## TiAlPbLaO$_6$ (P4$_2$/mmc, no. 131), -2% (001) biaxial strain
r²SCAN results
ε$_⊥$ (normal to the (001) plane): 1.756 %

## AlPS$_4$ (P$\bar{4}$2c, no. 112), +2% (001) biaxial strain
rev-vdW-DF2 results
minimum optical phonon frequency ω$_{min}$ at the Γ point (imaginary modes negative): 67.95 cm^-1